DFT results

a-SiO<sub>2</sub> functionalized with OH at 4.1 groups/nm², C atom (in a molecule with no bond to the surface; bonded to 3 H and Hf; C-Hf 2.27 Å) of intact adsorbed HfCp2Me2, coverage 0.69 per nm²
functional: r2SCAN ΔSCF on r2SCAN+rVV10 geometries
remark: its lab check passed, but had no case like this; one small patch, and a learned potential made the glass; the surface is metastable, as it has a lower form
core-level C 1s binding energy (from the vacuum level of the adsorbate-free surface, calibrated to one measured line): 288.59 eV